Calculations on an ultrathin sheet of BiSc3Se2Te4 with PBE yield a theoretical band gap of 0.74 eV.